{"compound": "ordered Nb₃In₀.₂₅Al₀.₇₅", "space_group": "Pmmm", "system": "under uniaxial strain of +0.75% in the [010] direction", "method": "DFT (r2SCAN)", "distance from Nb to its farthest first-shell neighbor [angstrom]": 3.258, "mean transverse normal strain [%]": -0.219}
{"compound": "Ti2NbAl9", "space_group": "C2/m", "system": "+2% biaxial strain in the (001) plane", "method": "DFT (r2SCAN)", "distance from Nb to its farthest first-shell neighbor [angstrom]": 2.927, "perpendicular strain ε_⊥ along the (001) normal [%]": -1.081}
{"compound": "Hf2NbSnS8", "space_group": "P2/m", "system": "+2% uniaxial strain along [001]", "method": "r2SCAN+D3(BJ)", "distance from Nb to its farthest first-shell neighbor [angstrom]": 2.495, "mean transverse normal strain [%]": -0.389}
{"compound": "Nb₃Ru", "space_group": "Cmcm", "method": "DFT (r2SCAN)", "distance from Nb to its farthest first-shell neighbor [angstrom]": 2.800}